Calculated properties

crystal & case & method & remark & E_rel of the parent crystal (reference: bulk monoclinic P21/c) [meV per cation] \\
\hline
nonpolar o-phase (Pbcn) ZrO2 (010) film with 5 layers of metal ions and vacuum on both sides & clean slab, indexed to a 5.0 × 5.6 × 5.2 Å bulk cell & LDA on r2SCAN+rVV10 geometries & not checked against measurements & 198.1 \\
vacuum-separated Hf0.5Zr0.5O2 (100) slab containing 12 cation planes and constructed from the tetragonal structure (space group P42/nmc) & bare slab with cations ordered in alternating Hf and Zr planes, Miller indices for a 3.6 × 3.6 × 5.2 Å cell & LDA on r2SCAN+rVV10 geometries & not checked against measurements & 84.5 \\
vacuum-separated HfO2 (101) slab containing 5 cation planes and constructed from the tetragonal structure (space group P42/nmc) & indices for (a, b, c) = (3.6, 3.6, 5.2) Å, 4 HF(ads) per 45 Å² on each side & r2SCAN+rVV10 & not checked against measurements & 127.8 \\